Computed values

crystal, symmetry, case, method, substitutional energy [eV]
ScInAlN3, P3m1, "Pb substituting for In (site 1 of 2), 1 in 6", SevenNet-l3i5 (machine-learned potential), 1.60
Au2Cu13, P-1, "Cd substituting for Au, 1 in 4", r2SCAN, 0.37